We ran r2SCAN+rVV10 on the etch step (*Ge)2(*SiH)Ge• + F2(g) → (*Ge)2(*SiH)GeF + F(g) (the dangling bond taking F from F2) on Si0.5Ge0.5(100)-(2×1):H (one H per dimer atom) (1.22 nm² slab model) (remark: its k-points omit Γ, so the gap may be too wide; one random arrangement of the alloy) and found that its HOMO level of the slab before the etch step (E_vac = 0) is -4.99 eV and its vacuum-aligned LUMO level of the starting slab is -4.10 eV.
We ran r2SCAN+rVV10 on the reaction OH* + phenol → OPh* + H2O (surface group's replacement) on hydroxylated anatase TiO2(001), with 4.7 terminal OH per nm² (1.28 nm² cell) and found that its TS distance between the H and O atoms that become bonded is 1.29 Å, its TS distance between the Ti and O atoms that become bonded is 2.02 Å, its TS bond length of the O–H bond that is cleaved is 1.14 Å, its TS bond length of the Ti–O bond that is cleaved is 2.42 Å and its lower bound on the magnitude of the imaginary frequency at the transition state is 502 cm-1.